Simulation summary

We ran DFT (r2SCAN) on the (100) facet of MnFeSn4 in I422, no. 97 (9.7 Å thick film) (remark: doubtful: it includes the strain energy of another functional's geometry) and found that its surface energy γ is 0.87 J/m².
When the (110) facet of ordered RuGe0.5Si0.5 in Fm-3m, no. 225 (6.3 Å thick film) is calculated with DFT-PBEsol, the surface energy γ is 1.74 J/m².
We ran DFT-PBEsol on the (11-20) facet of CrAlF6 in R-3, no. 148 (5.0 Å thick film) and found that its surface energy γ is 0.91 J/m².
We ran r2SCAN+SOC on the (110) surface of Hf2RhAu3 in P4mm (9.8 Å film) (remark: doubtful: it includes the strain energy of another functional's geometry) and found that its surface energy γ is 1.48 J/m².